Ru thermal ALD on the Ru(10-15) surface with Ru(acac)3 as the precursor and CH3OH as the co-reactant, doses: 10 Pa for 2 s then 100 Pa for 10 s, with 5 s purges, acac: acetylacetonate | a mean-field microkinetic model on rev-vdW-DF2 (worse than guessing on published processes) (remark: this model missed its lab check; every site acts as a step edge in the model; the precursor already loosens a ligand as it lands; the model has no sink for the precursor's carbon, so any that stays limits growth; no growth of Ru; that may be false, as this functional puts deposition too far uphill) | net Ru atom uptake per ALD cycle at 300 °C: 0.00 atoms/nm²